rev-vdW-DF2 predicts that Si3H8* → SiH3SiH2* + SiH3* on Mo3Si(110) with Si termination and a PF3 precoverage of 3.7 per nm² (1.35 nm² cell) (remark: not checked against measurements; the layer rearranges into a higher form than its reference, and a lower one may exist) has a reaction energy (each species adsorbed separately) of -0.65 eV.

DD-RSH-CAM predicts that the point defect Fe_i in Y3Al5O12 garnet (remark: a lower state may be missing; less sure for a partly filled d or f shell; the carriers may be the host's own; a charge may not be stable; the host's gap may be too wide; this method missed its lab check) has a transition level above valence band (+4/+3) of 0.85 eV and a transition level below conduction band (+4/+3) of 7.23 eV.